DFT results

Q: What does GGA-PBEsol give for trigonal Ru<sub>2</sub>SiGe (space group P3m1)?
A: The V/N is 13 A^3/atom.